First-principles data

r2SCAN+rVV10 predicts that a single Ta adatom at an A step (with a square microfacet) of Cu(111) (remark: the adatom is metastable, as it's lower once it enters or rearranges the surface; functionals disagree on its spin) has a distance to the nearest Cu atom at the step's foot of 2.47 Å, a Bader charge at the foot of the step of 0.81 e and an absolute Hirshfeld spin moment at the foot of the step of 1.23 μ_B.